Computed values

RPBE ΔSCF on r2SCAN+rVV10 geometries gives a surface Ir atom (bonded to O and 9 Ir, and to O of the adsorbate; 1.1 Å below the adsorbate-free surface's top heavy atom; one of 2 alike) beside intact adsorbed HCHO on Ir(111), with a quarter layer of O in fcc hollows (2×2) (coverage 0.98 per nm²) (remark: at best metastable, as a reacted form is lower) a BE(Ir 4f7/2) relative to the Fermi edge with single-line experimental calibration of 61.03 eV and a ΔEB(Ir 4f7/2) relative to the substrate line of 0.22 eV.